Calculated properties

BaYInO4 (Pca21)
functional: HSE06, of the electrons alone, at long wavelengths
n: 1.962
double refraction: 0.015

TbCrO4 (I41/amd)
functional: HSE06, of the electrons alone, at long wavelengths
n: 2.005
double refraction: 0.217

alpha-CoV2O6 (C2/m)
functional: HSE06, on the structure from r2SCAN+U, of the electrons alone, at long wavelengths
n: 2.245
double refraction: 0.193